Computed values

With DFT-r2SCAN, we obtain for CaMgO2 (Pmmn) a ΔE<sub>f</sub> of -3.00 eV per atom.
With DFT-r2SCAN, we obtain for Y<sub>4</sub>Co<sub>19</sub>Ir (P-6m2, no. 187) a total magnetic moment per atom of 1.31 μB per atom.
With DFT-r2SCAN, we obtain for the (011) surface of Rb3AsTeSeS2 (Pnma) an ionization potential of 4.97 eV.
With DFT-r2SCAN, we obtain for Ca<sub>2</sub>Au<sub>2</sub>O<sub>3</sub> (Cmme, no. 67) a D<sub>calc</sub> of 7.59 g/cm³, an energy relative to the most stable decomposition products of 102 meV atom⁻¹ and a cohesive energy per atom of 4.63 eV per atom.
With r2SCAN+U+rVV10, we obtain for Cu<sub>2</sub>CoSbO<sub>5</sub> (P-1, no. 2) a ΔE<sub>f</sub> of -1.11 eV per atom.
With DFT-r2SCAN, we obtain for Pd<sub>6</sub>Se (Pnma, no. 62) a total magnetic moment per atom of 0.00 μB per atom.
Calculations on CrVOI2 (P42/mmc) with DFT-r2SCAN (remark: the magnetic order is undecided) yield a total magnetic moment per atom of 0.22 μB per atom.
With DFT-HSE06, we obtain for CrS (Cmcm, no. 63) a calculated bandgap energy of 1.45 eV.
With DFT-r2SCAN, we obtain for Zr<sub>2</sub>Ir<sub>3</sub>Pt<sub>3</sub> (P4mm, no. 99) a modulus of elasticity in shear of 142 GPa and an elastic modulus of 361 GPa.
Calculations on Ag<sub>2</sub>Cu<sub>3</sub>O<sub>6</sub> (C2/m, no. 12) (double counting: following, bands: r2scan, kelvin: 600) with r2SCAN+DMFT at 600 K, paramagnetic yield a DMFT bandgap E<sub>g</sub> in the PM phase of 0.0 eV, a m*/m<sub>band</sub> (DMFT) of 1.12, an electronic specific heat coefficient γ per formula unit from dynamical mean-field theory of 13.2 mJ/(mol K²), a largest long-lived local moment along one axis in paramagnetic DMFT of 0.11 Bohr magnetons and a largest instantaneous local magnetic moment along one axis from DMFT of 0.86 Bohr magnetons.
With derived from r2SCAN+rVV10 and from the RPA on formation and cohesion (on r2SCAN's orbitals), we obtain for LiZn<sub>2</sub>ScS<sub>4</sub> (P3m1, no. 156) a −ΔH<sub>f</sub> per unit volume (RPA) of 12.89 kJ/cm³.
With DFT-r2SCAN, we obtain for RbTi<sub>2</sub>As<sub>2</sub> (I4/mmm, no. 139) a volume per atom of 26.4 A^3/atom.
With DFT-r2SCAN, we obtain for MgFe<sub>2</sub>Ir<sub>4</sub>Al(110) surface (I4<sub>1</sub>/amd, no. 141) a surface energy γ of 2.43 J m-2.
Calculations on Y<sub>9</sub>C (P6<sub>3</sub>/mcm, no. 193) with DFT-r2SCAN yield a total magnetic moment per atom of 0.69 μB per atom.
Calculations on YCoGe (P-62m, no. 189) with DFT-r2SCAN yield a D<sub>calc</sub> of 6.67 g/cm³, an energy relative to the most stable decomposition products of 57 meV atom⁻¹, a cohesive energy per atom of 4.84 eV per atom and a N(E<sub>F</sub>) of 0.24 per eV per atom.
Calculations on Nb<sub>3</sub>Mn<sub>2</sub>C (P4<sub>1</sub>32, no. 213) with DFT-r2SCAN yield a D<sub>calc</sub> of 7.45 g/cm³, a cohesive energy per atom of 5.76 eV per atom and a N(E<sub>F</sub>) of 0.66 per eV per atom.